Crystal; Case; Theory; Remark; Energy of reaction for ligand uptake [eV]
amorphous form of HfOF₂; reaction Hf* + NH3(g) → Hf(NH3)* at a top Hf atom (originally bonded to 6 F), 1.39 nm² supercell; HSE06-D3(BJ)//r²SCAN+rVV10; "not checked against measurements; a state may be metastable; one site of one small amorphous model"; -1.36